| Crystal | Symmetry | System | Functional | Remark | Result |
|---|---|---|---|---|---|
| niobium(IV) carbide | Fm-3m | point defect Ge<sub>Nb</sub> | optB86b-vdW on r2SCAN geometries | not checked against measurements | solution energy (against bulk Ge and bulk Nb) 4.51 eV |
| α-cristobalite SiO<sub>2</sub>(101) slab with 4.9 single Si–OH groups per square nanometer of surface | - | reaction O-GaMe2* + MeNH2 → O-GaMe(NHMe)* + CH4 (co-reactant's ligand exchange; following O-H* + GaMe3 → O-GaMe2* + CH4; the grafted Ga is bonded to one O and one OH of the surface), 1.63 nm² surface cell | rev-vdW-DF2//r2SCAN+rVV10 | r2SCAN+rVV10 missed its lab check on barriers | activation barrier (from the adsorbed state) 1.27 eV; transition-state energy (relative to the separated reactants) 0.13 eV; reverse barrier (from the adsorbed products) 0.57 eV |
| alpha-Al2O3 | R-3c | Ge on Al's site next to Mg on Al's site, charge 0 | DFT (r2SCAN) | such values missed their lab check, which had only other elements | initial-state Al 2p binding-energy shift from the perfect crystal (mean over 3 atoms 2.8 Å from the defect's centre) -0.03 eV; initial-state Al 2p binding-energy shift from the perfect crystal (mean over 2 atoms 2.9 Å from the defect's centre) 0.04 eV |
| o-hafnium dioxide | Pca2<sub>1</sub> | (Sr<sub>Hf</sub> + N<sub>O</sub>) complex, charge 0, spin 1/2, on the O site with 3 Hf at a mean 2.10 Å, about C1 symmetry, nucleus: Hf with 7 O at 2.02 to 2.34 Å, 2.97 Å from the atom with the most spin | r2SCAN on HSE06 geometries | the electron may be partly the host's own; the isotropic part lacks core polarization | isotropic ¹⁷⁷Hf hyperfine coupling a 11.6 MHz; axial ¹⁷⁷Hf hyperfine coupling b (A∥ = a + 2b) 1.68 MHz |
| amorphous In-Ga-Zn-O (In:Ga:Zn = 1:4:1) | - | Zn atom (bonded to 5 O; to 4 O without the defect; 3.10 Å from the defect) at interstitial H (charge +1; as a hydroxyl; nearest metals Ga at 2.4 Å, In at 2.7 Å, Ga at 3.0 Å, Zn at 3.1 Å and Ga at 3.4 Å) | DFT (r2SCAN) | not checked against measurements; a learned potential made the glass; without the cell's charged background, about 0.2 eV higher per unit of positive charge; with the core hole its sign may differ | initial-state Zn 1s binding-energy shift (relative to its element's mean in the defect-free film) -0.07 eV; initial-state Zn 1s binding-energy shift (relative to the same atom without the defect) 0.45 eV |
| bare Al(111) | - | N atom (in NH2; bonded to 2 H, and to 2 Al of the surface) of the adsorbed product of the step NH3 → NH2* + H* (NH3 dissociates at a bond to H), coverage 0.91 per nm² | r2SCAN ΔSCF on r2SCAN+rVV10 geometries | not checked against measurements; the product may have lower forms | core-level N 1s binding-energy shift (relative to N bonded to 3 H in gaseous NH3, after adding the adsorbate-free surface's work function) -2.88 eV; initial-state part of the N 1s shift (relative to N bonded to 3 H in gaseous NH3, after adding the adsorbate-free surface's work function) 1.32 eV; final-state (screening) part of the N 1s shift (relative to N bonded to 3 H in gaseous NH3, after adding the adsorbate-free surface's work function) -4.20 eV |
| the reaction MoOCl3* + Si* → MoOCl2* + SiCl* on Mo(110) precovered with 10.7 Si per nm² | - | 1.12 nm² cell | rev-vdW-DF2 | this method missed its lab check on clean surfaces' barriers; the surface itself rearranges; an adsorbed state may be short-lived | activation barrier from the separately adsorbed reactants 0.33 eV |
| titanium trialuminide | I4/mmm | free-standing (112) slab, 0.91 nm thick,, D0_22, 4 atomic layers thick, T = 300 K, transport along [11-1] | RPBE on rescaled r2SCAN geometries | not checked against measurements; functionals differ widely on its moments | ballistic conductance per width (Fermi level shifted by -0.2 eV) 5.46 G₀/nm; ballistic conductance per width (Fermi level shifted by -0.1 eV) 5.90 G₀/nm; ballistic conductance per width (Fermi level shifted by +0.1 eV) 4.75 G₀/nm; ballistic conductance per width (Fermi level shifted by +0.2 eV) 4.25 G₀/nm |
| lone cesium adatom on suspended monolayer 1H-TaS<sub>2</sub> with one oxygen dopant replacing an S atom of the upper face | - | - | r2SCAN+rVV10 on rev-vdW-DF2 geometries | not checked against measurements; noisy, as this method makes the sheet falsely magnetic | barrier to pass through the sheet from where it lands (from above) 9.26 eV; barrier to pass through the sheet from where it lands (from below) 8.91 eV |
| W | Pm-3n | He migration by the interstitial mechanism | r2SCAN + harmonic transition-state theory | not checked against measurements; rough, as the barrier is comparable to kT; most of the impurity would be trapped at vacancies, so a measured diffusivity would be lower | log10 of the diffusivity in m²/s (100 °C) -8.4; log10 of the diffusivity in m²/s (400 °C) -7.8; log10 of the diffusivity in m²/s (800 °C) -7.6; activation energy of diffusion (Arrhenius slope at 400 °C) 0.09 eV; log10 of the diffusion prefactor D0 in m²/s (400 °C) -7.1 |
| the reaction CH3N* → CH3* + N* on Al-terminated D023-ZrAl3(110) | - | - | harmonic transition-state theory on r2SCAN+rVV10//rev-vdW-DF2 | the same calculation in rev-vdW-DF2 missed its lab check on barriers | log10 of the forward rate constant in s⁻¹ (200 °C) -2.7; log10 of the forward rate constant in s⁻¹ (300 °C) 0.3; log10 of the forward rate constant in s⁻¹ (400 °C) 2.5; log10 of the backward rate constant in s⁻¹ (300 °C, per site at unit coverages) -3.9 |
| (-111) surface of hydroxylated monoclinic ZrO<sub>2</sub>, 4.5 bridging OH groups per nm², following adsorption of 0.8 HCl per nm² | - | reaction HCl(g) → HCl(surface, split or whole), surface unit cell of 1.33 nm² | rev-vdW-DF2//r2SCAN+rVV10 | not checked against measurements; a rebuilt layer, which a real surface needn't reach | mean reaction energy (from zero up to this coverage) -1.71 eV |
| S-substituted polar orthorhombic ZrO<sub>2</sub> (Pca2_1) with S on 3.12% of the anion sites | - | Zr<sub>32</sub>O<sub>62</sub>S<sub>2</sub> cell at zero stress, coherent polarization reversal via the tetragonal structure | HSE06 on r2SCAN+rVV10 geometries | the tetragonal structure is distorted | computed band gap (at the transition state) 3.51 eV |
| Ga on Hf's site near the interface of amorphous HfO2 on amorphous InGa3Zn2O8 | - | 6.1 Å into the amorphous HfO2 from interface 1, at a site bonded to 7 O | DFT (r2SCAN) | one site in one model; shallow levels aren't counted; a charge that is stable in HSE06 wasn't tried in r2SCAN | stable charge with the Fermi level at the VBM of amorphous InGa3Zn2O8 0.00 e; stable charge with the Fermi level at the CBM of amorphous InGa3Zn2O8 -1 e |
| AlN:Zn,Zr (16.7 and 16.7 cat%, respectively), layered hexagonal structure with the layers fixed flat | - | in-plane lattice fixed to that of wurtzite (0001) at +2% biaxial strain, one Al<sub>32</sub>Zn<sub>8</sub>Zr<sub>8</sub>N<sub>48</sub> special quasirandom structure | DFT (LDA) | not checked against measurements | lattice constant a 3.264 Å; lattice constant c 4.468 Å |
| aqueous-phase Si–O bond breaking in the Si(OH)<sub>3</sub>-OB(OH)<sub>2</sub> borosilicate-glass cluster model by two molecules of HF | - | with 3 extra water molecules treated explicitly, 1 mol L⁻¹ preassembled etchant, via an associative pathway | ωB97M-V/SMD//B3LYP-D4 | this method missed its lab check | gas-phase electronic part of the Gibbs energy barrier at 25 °C -9.5 kJ/mol; continuum solvation part of the Gibbs energy barrier at 25 °C -3.7 kJ/mol; zero-point part of the Gibbs energy barrier at 25 °C 11.9 kJ/mol; thermal enthalpy part of the Gibbs energy barrier at 25 °C -4.9 kJ/mol; entropic (-TΔS) part of the Gibbs energy barrier at 25 °C 64.4 kJ/mol |
| amorphous indium gallium oxide with an atomic In:Ga ratio of 3:1 | - | O atom (bonded to 2 In and 1 Ga; 2.98 Å from the defect) at an O vacancy (charge 0; the missing O was bonded to 2 In and 2 Ga; nearest metals Ga at 1.5 Å, Ga at 1.7 Å, In at 2.5 Å, In at 2.7 Å and In at 3.6 Å) | HSE06 on r2SCAN geometries | such values missed their lab check; a learned potential made the glass | quadrupole coupling C_Q of ¹⁷O 5.57 MHz |
| clean Si(100)-p(2×2) surface with asymmetric dimers | - | Cl atom (in Cl4Ta; bonded to Ta; one of 3 alike) of reacted TaCl5 (split into Cl4Ta (on Si) and Cl (on Si)), adsorbate coverage of 0.85 per nm² | r2SCAN ΔSCF on r2SCAN+rVV10 geometries | not checked against measurements; other products may be lower | initial-state part of the Cl 2p3/2 shift (relative to Cl bonded to Ta in gaseous TaCl5, a mean over 5 such atoms) 0.14 eV |
| (100) surface of Si<sub>0.5</sub>Ge<sub>0.5</sub> in the 2×1 reconstruction with one Cl at each end of every dimer | - | etch step (*Si)SiCl3 → *SiCl + SiCl2(g) (SiCl2 leaving; once the site has reacted with 2 HCl), the Si atom with initial neighbours Cl 2.04 Å, Cl 2.04 Å, Cl 2.04 Å, Si 2.38 Å, cleaving both its 2.04 Å and its 2.38 Å bond, 1.22 nm² slab cell | transition-state theory on rev-vdW-DF2//r2SCAN+rVV10 | r2SCAN+rVV10 missed its lab check on barriers; includes the strain of a crowded layer; one random arrangement of the alloy | log10 of the rate constant of crossing the barrier in s⁻¹ (25 °C) -10.1; log10 of the rate constant of crossing the barrier in s⁻¹ (250 °C) -0.1; log10 of the rate constant of crossing the barrier in s⁻¹ (600 °C) 5.3 |
| aluminium nitride | - | (H<sub>i</sub> + Ca<sub>Al</sub>) complex, charge -1, spin 1/2, about Cs symmetry, nucleus: N with 3 Al at 1.82 to 1.85 Å and 1 Ca at 2.21 Å, 2.13 Å from the atom with the most spin, mean of 2 alike | DD-PBE0 on HSE06 geometries | this charge is never the stable one | isotropic ¹⁴N hyperfine coupling a 17.3 MHz; axial ¹⁴N hyperfine coupling b (A∥ = a + 2b) 6.01 MHz; quadrupole coupling eQVzz/h of ¹⁴N -1.22 MHz; net spin on the atom (in its Voronoi cell) 0.111 electrons |
| cubic diamond (carbon) | - | (Sn<sub>C</sub> + Be<sub>C</sub>) complex, charge +1, spin 1/2, about Cs symmetry, nucleus: Sn with 6 C at 1.97 to 2.28 Å and 1 Be at 2.08 Å, part of the defect, 2.0 Å from the atom with the most spin | r2SCAN on HSE06 geometries | the isotropic part lacks core polarization | isotropic ¹¹⁹Sn hyperfine coupling a 667 MHz; axial ¹¹⁹Sn hyperfine coupling b (A∥ = a + 2b) -66.1 MHz |
| amorphous phase of TiSi<sub>2</sub>O<sub>6</sub> | - | one He atom, at one cell's bottleneck, in a ring of 3 Ti, 3 Si and 6 O atoms, centred 2.26 Å from the nearest atom of the undisturbed glass, closest contact He to O 2.40 Å | r2SCAN+rVV10 | not checked against measurements; a learned potential made the glass; counted from a lower form of the glass | barrier to diffusion (highest point of the easiest path through the glass, relative to the lowest site) 0.29 eV |
| surface reaction CH<sub>2</sub>C_ads → CH<sub>2</sub>_ads + C<sub>ads</sub> at the Al-terminated (100) surface of NiAl | - | - | r2SCAN+rVV10//rev-vdW-DF2 | not checked against measurements | reaction energy (each species adsorbed separately) -0.91 eV |
| orthorhombic antimony(III) sulfide | - | point defect In<sub>Sb</sub>, Wyckoff 4c, CN = 5 (S), d<sub>avg</sub> = 2.70 Å | DD-RSH-CAM | a further charge may be stable | highest stable charge 0.00 e; lowest stable charge -2 e |
| indium gallium zinc oxide | P2/m | vanadium at the Ga position, Ga and Zn ordered in rows, charge 0, spin 1, about Cs symmetry, nucleus: O with 1 V at 1.89 Å, 2 Zn at 1.98 Å and 1 Ga at 2.15 Å, 1.89 Å from the atom with the most spin | hybrid DFT (HSE06) | - | principal ¹⁷O hyperfine value (smallest in size) -1.04 MHz; principal ¹⁷O hyperfine value (middle in size) 4.60 MHz; principal ¹⁷O hyperfine value (largest in size) 6.21 MHz; core-polarization part of the isotropic ¹⁷O hyperfine coupling -0.41 MHz |
| amorphous indium gallium oxide with an atomic In:Ga ratio of 2:1 | - | O atom (bonded to 1 In and 2 Ga; 2.75 Å from the defect) at an O vacancy (charge 0; the missing O was bonded to 1 In and 2 Ga; nearest metals In at 1.5 Å, Ga at 1.9 Å, In at 3.2 Å, Ga at 3.2 Å and Ga at 3.4 Å) | DFT (r2SCAN) | such values missed their lab check; a learned potential made the glass; includes a lasting rearrangement of the glass; the sign means little, as η is near 1 | quadrupole coupling C_Q of ¹⁷O -4.41 MHz; field-gradient asymmetry η 0.95 |
| the gas-phase protolysis Al(CH3CH(CH3)O)(CH3)2 + CH3CH2OH → Al(CH3CH2O)(CH3)2 + CH3CH(CH3)OH | - | - | transition-state theory with Eckart tunneling on ωB97M-V//ωB97X-D3(BJ) | this method missed its lab check on rates; overstated, as the saddle lies below the reactants | log10 of the reaction probability per collision (100 °C, high-pressure limit) -0.3; log10 of the reaction probability per collision (200 °C, high-pressure limit) -0.4; log10 of the reaction probability per collision (300 °C, high-pressure limit) -1.1; log10 of the reaction probability per collision (400 °C, high-pressure limit) -1.8 |
| rutile titanium(IV) oxide | P4<sub>2</sub>/mnm | point defect Ni<sub>Ti</sub>, spin-polarized, total moment 1 μB at charge state -1 and 2 μB at charge state -2 | HISS | depends on the cell's size; the host also self-traps holes; such barriers missed their lab check, and real ones can be far lower | classical capture barrier from the configuration-coordinate curves (hole capture at charge -2) 0.01 eV; Marcus capture barrier (hole capture at charge -2) 0.01 eV |
| uncovered (111) face of rhodium | - | band of the symmetric Rh-O stretch of O bonded to C and three Rh (mixed with the motion of the slab's own bonds; skeletal bend at Rh bonded to O and 9 Rh; one mode per cell) at the reacting site before the step OMe* → O* + CH3* (earlier: OMe is adsorbed alone), 1.0 nm² supercell | r2SCAN+rVV10 | not checked against measurements | infrared intensity (per cell, field normal to the surface) 1.2 km/mol |
| rock-salt TaC | Fm-3m | Nb migration by the vacancy mechanism, path: the lowest for long-range travel, on Ta's site, paired with a vacancy of Ta | RPBE | a rival form or path lies close; not checked against measurements | migration volume (positive if pressure raises the barrier) 7.9 Å³; slope of the migration barrier with tensile biaxial strain in the (001) plane (minimum over orientations) -436 meV/%; slope of the migration barrier with tensile biaxial strain in the (001) plane (maximum over orientations) -158 meV/%; slope of the migration barrier with tensile strain under uniaxial stress along [100] (minimum over orientations) -185 meV/%; slope of the migration barrier with tensile strain under uniaxial stress along [100] (maximum over orientations) 51 meV/% |
| a bilayer of SnSSe (S-Sn-Se from the bottom) on PtSe2 in AbC AcB stacking | - | sites lettered from the bottom, anions in capitals, strained to a common lattice | rev-vdW-DF2 with spin-orbit coupling | not checked against measurements; rough, as the gap is nearly or fully closed | valence band maximum relative to the vacuum above (at 0.34 of the way from Γ to K) -5.337 eV; share of the valence band maximum on layer 1 from the bottom 88 %; share of the valence band maximum on layer 2 from the bottom 12 %; conduction band minimum relative to the vacuum above (at M) -5.336 eV; share of the conduction band minimum on layer 1 from the bottom 3 %; share of the conduction band minimum on layer 2 from the bottom 97 % |
| polar orthorhombic (Pca21) ZrO2 with Lu on 6.25% of the cation sites and compensating vacancies on 1.56% of the O sites | - | clamped to the polar phase's (111) plane at -2% biaxial strain, in its own lowest orientation, one quasi-random Zr30Lu2O63 cell | r2SCAN+rVV10 | - | mean Bader charge of Lu 2.20 e; mean Bader charge of Zr 2.68 e; mean Bader charge of O -1.35 e |